Calculated properties

In2Ga2AlN5 (C2) | r2SCAN | shortest distance between two atoms 1.885 Å
Ba3Sc2Bi4 (C2/m) | PBEsol | shortest distance between two atoms 2.792 Å
ScIn3S6 (P21/m) | HSE06 | shortest distance between two atoms 2.512 Å
KAgInCl6 (C2) | r2SCAN | shortest distance between two atoms 2.451 Å
rubidium hydrogen sulfide (P21/m) | HSE06 | shortest distance between two atoms 1.344 Å
PtNi2Cu3 (Cm) | PBEsol | shortest distance between two atoms 2.457 Å
CaTi2WO8 (C2/m) | HSE06 | shortest distance between two atoms 1.767 Å
Au2Ag8Zn (C2/m) | r2SCAN | shortest distance between two atoms 2.838 Å
Nb2VSe4 (C2/m) | r2SCAN (remark: not the ground state) | shortest distance between two atoms 2.560 Å
Mg2PdAu6 (C2/m) | r2SCAN | shortest distance between two atoms 2.776 Å
CaBiO3 (P21/c) | HSE06 | shortest distance between two atoms 2.083 Å
Pt6Ag5 (C2/m) | r2SCAN | shortest distance between two atoms 2.687 Å
FeIr2 (C2/m) | PBEsol (remark: not the ground state) | shortest distance between two atoms 2.568 Å
Tl4SSe (C2/m) | r2SCAN | shortest distance between two atoms 2.932 Å
Rb2CaSn2Se4 (C2/m) | r2SCAN | shortest distance between two atoms 2.625 Å
Fe7Ni3 (C2/m) | PBEsol | shortest distance between two atoms 2.440 Å
LiLa2ReO6 (P21/c) | r2SCAN | shortest distance between two atoms 1.940 Å
Sr2Ru3O8 (C2/m) | r2SCAN | shortest distance between two atoms 1.978 Å
BaAg2SiSe2Te2 (C2) | HSE06 | shortest distance between two atoms 2.270 Å
YScTe3 (P21/m) | HSE06 | shortest distance between two atoms 2.889 Å
TiVN (P21/c) | r2SCAN | shortest distance between two atoms 1.995 Å
Nb2W8Mo (C2/m) | r2SCAN | shortest distance between two atoms 2.723 Å
Pb6S5 (C2/m) | PBEsol | shortest distance between two atoms 2.905 Å
NbW3Mo6 (P21/m) | r2SCAN | shortest distance between two atoms 2.700 Å